Simulation summary

Compound  Symmetry  Theory  Remark  Magnetic moment per atom [μB/atom]
TlMgI3  Pnma  r2SCAN  -  0.00
LiTa(BO3)2  R-3  r2SCAN  -  0.00
SrAs2O4  P21/c  HSE06  -  0.00
ZrTiTc  P3m1  PBEsol  -  0.00
HoSbO4  P-1  r²SCAN+rVV10  4f moments left out  0.00
Zr2N2Te  P6_3/mmc  r2SCAN  -  0.00
LaCrN3  C2/c  MS2  -  0.00
BiCdO2I  P4mm  r²SCAN+D4  -  0.00
Ti8Mo3Ge4C9  R-3m  PBEsol  -  0.00
Li3Mg6HfTaO12  F222  r2SCAN  -  0.00
Al7Cr3Te14  P-3  r²SCAN+rVV10  the magnetic order is undecided  0.42
MnFe5Ir2  P4/mmm  r2SCAN  -  1.38